Relaxed structures from a DFT study of these cases:
- the sublimation In2(C4H7O3)2(Me)4(s) → In2(C4H7O3)2(Me)4(g) (C4H7O3 has SMILES COC(=O)C(C)[O-]); molecular crystal
- the sublimation 1/2 In2(C4H7O3)2(Me)4(s) → InC6H13O3(g) (C4H7O3 has SMILES COC(=O)C(C)[O-]); molecular crystal
- gaseous In2(C4H7O3)2(Me)4 in the saturated vapor over solid In2(C4H7O3)2(Me)4 (C4H7O3 has SMILES COC(=O)C(C)[O-]); molecular crystal
- gaseous InC6H13O3 in the saturated vapor over solid In2(C4H7O3)2(Me)4 (C4H7O3 has SMILES COC(=O)C(C)[O-]); molecular crystal
- gaseous In2(C4H7O3)2(Me)4 (C4H7O3 has SMILES COC(=O)C(C)[O-])
- gaseous InC6H13O3, the monomer of In2(C4H7O3)2(Me)4 (C4H7O3 has SMILES COC(=O)C(C)[O-])

They can include metastable forms, forms that only their symmetry keeps from distorting, and reference structures, such as a clean host or a free molecule. Many lattices were held, and may come from another functional.

The crystal (InC6H13O3), relaxed in rev-vdW-DF2 with the lattice free:
{"group": "P2_1", "cell": {"a": 8.247, "b": 8.44, "c": 12.915, "beta": 92.54}, "sites": [["C", "2a", 0.0015, 0.9846, 0.9852], ["C", "2a", 0.0063, 0.0337, 0.5037], ["C", "2a", 0.1756, 0.3331, 0.7335], ["C", "2a", 0.1768, 0.1522, 0.2206], ["C", "2a", 0.2432, 0.6956, 0.2278], ["C", "2a", 0.2511, 0.7975, 0.7186], ["C", "2a", 0.3269, 0.784, 0.3192], ["C", "2a", 0.3381, 0.7138, 0.8107], ["C", "2a", 0.3668, 0.626, 0.1558], ["C", "2a", 0.3733, 0.8741, 0.6483], ["C", "2a", 0.3948, 0.3414, 0.4517], ["C", "2a", 0.4032, 0.1715, 0.9439], ["H", "2a", 0.0078, 0.9032, 0.5071], ["H", "2a", 0.0207, 0.1114, 0.9694], ["H", "2a", 0.0783, 0.0665, 0.2299], ["H", "2a", 0.0834, 0.0731, 0.4414], ["H", "2a", 0.0879, 0.4735, 0.9545], ["H", "2a", 0.1173, 0.9328, 0.0141], ["H", "2a", 0.1193, 0.5728, 0.5139], ["H", "2a", 0.1315, 0.3356, 0.8126], ["H", "2a", 0.1331, 0.4397, 0.6918], ["H", "2a", 0.1723, 0.7833, 0.1796], ["H", "2a", 0.1865, 0.7064, 0.6696], ["H", "2a", 0.2335, 0.835, 0.3677], ["H", "2a", 0.24, 0.1735, 0.2959], ["H", "2a", 0.2468, 0.657, 0.8581], ["H", "2a", 0.2636, 0.1024, 0.1672], ["H", "2a", 0.3088, 0.3313, 0.7376], ["H", "2a", 0.3106, 0.4138, 0.4031], ["H", "2a", 0.3181, 0.0963, 0.898], ["H", "2a", 0.3334, 0.2394, 0.4847], ["H", "2a", 0.3429, 0.277, 0.9732], ["H", "2a", 0.4025, 0.8817, 0.2922], ["H", "2a", 0.4029, 0.7014, 0.366], ["H", "2a", 0.4075, 0.8007, 0.8581], ["H", "2a", 0.421, 0.6215, 0.7844], ["H", "2a", 0.4532, 0.4144, 0.5132], ["H", "2a", 0.4606, 0.1029, 0.0078], ["In", "2a", 0.0817, 0.3722, 0.1584], ["In", "2a", 0.0866, 0.1229, 0.6548], ["O", "2a", 0.1439, 0.9141, 0.752], ["O", "2a", 0.1439, 0.573, 0.2626], ["O", "2a", 0.3667, 0.4859, 0.1285], ["O", "2a", 0.3697, 0.0157, 0.6245], ["O", "2a", 0.4733, 0.7323, 0.1231], ["O", "2a", 0.4826, 0.7729, 0.6132]]}

A free molecule (12 C, 26 H, 2 In and 6 O atoms), relaxed in rev-vdW-DF2:
46
pbc="F F F"
H -3.091 -2.179 4.482
H -2.73 -3.792 3.792
H -4.444 -3.24 3.928
H 3.091 2.179 -4.482
H 2.73 3.792 -3.792
H 4.444 3.24 -3.928
H -2.98 -1.766 -1.395
H -3.902 -2.586 -0.103
H -2.242 -3.133 -0.519
H 2.98 1.766 1.395
H 3.902 2.586 0.103
H 2.242 3.133 0.519
H -2.99 -0.405 0.699
H 2.99 0.405 -0.699
H 0.54 1.988 3.034
H -0.395 0.769 3.954
H -1.11 1.556 2.512
H 1.96 -2.381 0.45
H 2.021 -2.648 2.218
H 3.115 -1.457 1.459
H -0.54 -1.988 -3.034
H 0.395 -0.769 -3.954
H 1.11 -1.556 -2.512
H -1.96 2.381 -0.45
H -2.021 2.648 -2.218
H -3.115 1.457 -1.459
O -1.197 -1.957 2.663
O 1.197 1.957 -2.663
O -3.407 -2.36 2.416
O 3.407 2.36 -2.416
C -2.221 -1.895 1.985
C 2.221 1.895 -1.985
O -1.018 -0.859 0.201
O 1.018 0.859 -0.201
C -3.41 -2.931 3.749
C 3.41 2.931 -3.749
C -2.9 -2.257 -0.414
C 2.9 2.257 0.414
C -2.292 -1.27 0.594
C 2.292 1.27 -0.594
C -0.181 1.163 2.952
C 2.107 -1.894 1.425
C 0.181 -1.163 -2.952
C -2.107 1.894 -1.425
In 0.575 -0.387 1.646
In -0.575 0.387 -1.646

A free molecule (12 C, 26 H, 2 In and 6 O atoms), relaxed in rev-vdW-DF2:
46
pbc="F F F"
H 3.84 3.907 2.485
H 3.942 3.487 4.239
H 2.381 4.041 3.518
H -2.381 -4.041 -3.518
H -3.84 -3.907 -2.485
H -3.942 -3.487 -4.239
H 2.95 -1.536 1.694
H 3.829 -0.327 2.672
H 3.771 -0.177 0.884
H -2.95 1.536 -1.694
H -3.829 0.327 -2.672
H -3.771 0.177 -0.884
H 1.365 0.052 2.792
H -1.365 -0.052 -2.792
H -2.521 2.485 1.012
H -1.21 3.419 1.797
H -1.47 1.697 2.219
H 1.399 1.475 -2.352
H 1.375 3.215 -1.932
H -0.006 2.489 -2.802
H 2.521 -2.485 -1.012
H 1.21 -3.419 -1.797
H 1.47 -1.697 -2.219
H -1.399 -1.475 2.352
H -1.375 -3.215 1.932
H 0.006 -2.489 2.802
O 1.788 2.723 1.312
O -1.788 -2.723 -1.312
O 3.008 2.082 3.103
O -3.008 -2.082 -3.103
C 2.22 1.834 2.043
C -2.22 -1.834 -2.043
O 1.118 0.173 0.727
O -1.118 -0.173 -0.727
C 3.31 3.48 3.347
C -3.31 -3.48 -3.347
C 3.203 -0.469 1.78
C -3.203 0.469 -1.78
C 1.907 0.35 1.863
C -1.907 -0.35 -1.863
C -1.495 2.434 1.403
C 0.76 2.311 -2.034
C 1.495 -2.434 -1.403
C -0.76 -2.311 2.034
In -0.12 1.78 -0.133
In 0.12 -1.78 0.133

A free molecule (6 C, 13 H, 1 In and 3 O atoms), relaxed in rev-vdW-DF2:
23
pbc="F F F"
H 1.114 -3.013 1.188
H -0.205 -3.407 0.039
H -0.368 -3.861 1.779
H 3.079 2.708 -0.06
H 3.643 1.067 -0.481
H 2.703 1.336 1.022
H -0.106 0.285 -3.36
H 0.87 1.718 -3.805
H -0.753 1.924 -3.067
H -2.984 1.23 1.437
H -2.811 -0.508 1.84
H -2.894 0.027 0.127
H -0.65 0.66 2.136
O 0.517 -0.892 -0.25
O -0.638 -1.878 1.41
O -0.662 1.536 0.248
C -0.307 -0.813 0.677
In 0.96 1.281 -1.069
C 0.028 -3.125 1.073
C 2.824 1.64 -0.026
C 0.16 1.313 -3.074
C -2.523 0.282 1.131
C -0.998 0.49 1.084

A free molecule (6 C, 13 H, 1 In and 3 O atoms), relaxed in rev-vdW-DF2:
23
pbc="F F F"
H 3.137 1.071 1.271
H 3.316 -0.559 0.546
H 3.671 -0.315 2.3
H -2.209 3.2 -0.756
H -1.521 3.295 -2.411
H -0.452 3.427 -0.981
H -0.001 -1.446 -2.41
H -0.946 -0.609 -3.678
H -1.784 -1.574 -2.425
H -1.785 -2.28 1.615
H -0.038 -2.48 1.967
H -0.613 -2.315 0.273
H -0.771 -0.159 2.472
O 0.98 0.514 -0.112
O 1.687 -0.332 1.851
O -1.644 0.197 0.641
C 0.727 -0.034 0.973
In -1.064 0.801 -1.292
C 3.047 -0.007 1.456
C -1.349 2.939 -1.388
C -0.935 -0.906 -2.622
C -0.771 -1.985 1.311
C -0.682 -0.443 1.399
